First-principles data

MACE-MPA-0 (machine-learned potential) predicts that Ge_Bi in ZnBi2O4 (C2/m, no. 12) (on 1 of 8 sublattice sites) has an energy of substitution of 0.13 eV.

r2SCAN gives Cd_Al in HfFePdAl (I-4m2, no. 119) (on 1 of 8 sublattice sites) an energy of substitution of 1.42 eV.